Simulation summary

Compound  Symmetry  Case  Functional  Remark  Substitution energy [eV]
reidite (zirconium(IV) silicate)  -  Se_Si center, 1 out of 4  GGA-PBEsol  -  7.67
Ta2NbN3  P63/mmc, hexagonal  Sb_Ta center, 1 out of 16  HSE06  -  6.28
MgCd3Hg2S6  Cm, monoclinic  Ga_Hg center (site 1 of 2), 1 out of 6  r²SCAN  -  -0.53
Sr5PtAg2  P-1, triclinic  Pd_Pt center, 1 out of 4  GGA-PBEsol  -  0.62
Rb2CaCdF6  Fm-3m  Al substituting for Cd, 1 in 4  LDA  doubtful: it includes the strain energy of another functional's geometry  -2.66
manganese monoselenide  Pmm2, orthorhombic  Cr_Mn center (7-fold site), 1 out of 12  HSE06  doubtful: it includes the strain energy of another functional's geometry  0.41
AuInTe2  P21, monoclinic  As_Te center (4-fold site), 1 out of 16  HSE06  doubtful: it includes the strain energy of another functional's geometry  1.00
L21 MnCo2Sn  -  Rh_Co center, 1 out of 16  optPBE-vdW  doubtful: it includes the strain energy of another functional's geometry  -0.47
MgScRhIn3  Pmma, orthorhombic  Hf_Sc center, 1 out of 4  GGA-PBEsol  -  1.12
Sn3PtS6Te2  Cm, monoclinic  Al_Sn center (next to 4 S and 2 Te), 1 out of 12  r2SCAN+D3(BJ)-ATM  doubtful: it includes the strain energy of another functional's geometry  -1.05
Ca4InSb  P4/mmm, tetragonal  P_Sb center, 1 out of 4  PET-MAD-S 1.6 (machine-learned potential)  -  0.15
Nb3S4  P63/m, hexagonal  Zr_Nb center, 1 out of 12  optB88-vdW  doubtful: it includes the strain energy of another functional's geometry  -1.09